## trivalent silicon bonded to three other Si atoms near the Si(001)/SiO2 interface (nitrided SiO2), 1.4 Å on the silicon side of interface no. 1
TASK results
remark: one site in one model; shallow levels aren't counted
stable charge state q for E_F = E_V (Si): 0.00 e
stable charge state at the Si CBM: -1 e

## electron-induced loss of a singly charged chlorine cation from gas-phase CoCl2(PH3) leaving neutral CoCl(PH3) and 2 free electrons
ωB97M-V//ωB97X-D3(BJ) results
remark: not checked against measurements
thermochemical threshold at 0 K: 16.42 eV

## the reaction MoF* → Mo* + F* on Si-terminated tetragonal MoSi2(112)
optB88-vdW//rev-vdW-DF2 results
remark: this method puts whole depositions too far uphill
ΔE_rxn (species adsorbed separately): 0.08 eV

## (50-52) twin interface in MoP (WC type)
DFT (r2SCAN) results
remark: not checked against measurements
work of separation of the perfect crystal along the grain boundary planes: 4.53 J m-2

## hexagonal GaN, oxygen at an interstitial site (O_i), μ_tot(q = -1) = 1 μB, μ_tot(q = -2) = 0 μB, q = -1 in a metastable atomic configuration
DFT (r2SCAN) results
remark: one charge is never the lowest (negative U); such values missed their lab check
relaxation energy in charge state -1, from the equilibrium geometry of charge state -2: 0.61 eV
S (q = -1, from the q = -2 geometry): 18
effective harmonic phonon energy of the q = -1 potential energy curve in the -1/-2 configuration coordinate diagram: 29 meV
relaxation energy in charge state -2, from the equilibrium geometry of charge state -1: 0.85 eV
S (q = -2, from the q = -1 geometry): 23
effective harmonic phonon energy of the q = -2 potential energy curve in the -1/-2 configuration coordinate diagram: 32 meV

## gas-phase dissociative ionization e⁻ + SnH(OMe)3 → Sn(OMe)3⁺ + H + 2 e⁻
ωB97M-V//ωB97X-D3(BJ) results
remark: not checked against measurements
thermochemical threshold at 0 K: 10.62 eV

## ε-CoSi, magnesium atom occupying a cobalt lattice site (Mg_Co)
DFT (PBEsol) results
remark: not checked against measurements
formation energy change ΔE_form for a -1.5% hydrostatic change in cell volume: 191 meV
formation energy change ΔE_form for a +1.5% hydrostatic change in cell volume: -188 meV
strain-induced change in formation energy, (001) biaxial strain of -2%: 326 meV
strain-induced change in formation energy, (001) biaxial strain of +2%: -287 meV
strain-induced shift in formation energy, uniaxial stress along [100], ε = -1%: 57 meV
strain-induced shift in formation energy, uniaxial stress along [100], ε = +1%: -53 meV

## the gas-phase dissociation CO → C + O
PBE0-D3(BJ)//ωB97X-D3(BJ) results
remark: not checked against measurements
energy required to break the bond at T = 0 K: 10.92 eV

## a-InZnO (In:Zn = 1:2), O atom (bonded to 4 Zn; 2.72 Å from the defect) at interstitial H (charge -1; as H on metal; nearest metals Zn at 1.7 Å, Zn at 1.7 Å, Zn at 1.8 Å, Zn at 2.8 Å and In at 3.2 Å)
DFT (r2SCAN) results
remark: such values missed their lab check; a learned potential made the glass; it may ionize in a larger cell; usually not the lowest form at this charge
¹⁷O NMR quadrupolar coupling parameter C_Q: 1.95 MHz
η_Q: 0.83

## a-InGaZnO4 (low density, 5.53 g/cc), Ga atom (neighbours O at 1.82, 1.84, 1.85 and 1.86 Å; nearest metal Zn at 2.72 Å), defect-free quenched configuration #2
HSE06 ΔSCF on r²SCAN geometries results
remark: not checked against measurements; a learned potential made the glass
XPS chemical shift ΔE_b of the Ga 2p level relative to its mean in the defect-free film: 0.02 eV

## gas-phase ion-pair formation e⁻ + GaMe2(SH) → GaMe2⁺ + SH⁻ + e⁻
ωB97M-V//ωB97X-D3(BJ) results
remark: not checked against measurements
thermochemical threshold at 0 K: 7.43 eV

## bare Ru(0001), reaction HfCp(NMe2)3 → C11H22HfN3* + H* (by C-H scission; HfCp(NMe2)3 = (cyclopentadienyl)tris(dimethylamido)hafnium) at a full inhibitor layer of 1,2,4-triazole (bound by triazole → C2H3N3*; 3.8 per nm²), less one molecule per cell,, 1.57 nm² cell, gas at 10 Pa
transition-state theory on r²SCAN+rVV10 results
remark: not checked against measurements; with estimated vibrations
log10 of the prefactor of the reaction from the adsorbed state in s⁻¹ at 250 °C: 8.4
log10 of the first-order rate constant for reaction of the adsorbed species, in s⁻¹, at 250 °C: 2.1